Computed values

a-In18Ge31Te10S41 (at.%) by r²SCAN+rVV10 (remark: a learned potential made the glass; this method failed its lab check; its conductivities tend to be low) => Allen–Feldman (AF) thermal conductivity at room temperature 0.225 W/mK, thermal diffusivity (300 K) 0.147 mm²/s
amorphous Ta87Ti13 oxide by r²SCAN+rVV10 (remark: a learned potential made the glass; this method failed its lab check; its conductivities tend to be low) => Allen–Feldman (AF) thermal conductivity at room temperature 0.714 W/mK, thermal diffusivity (300 K) 0.317 mm²/s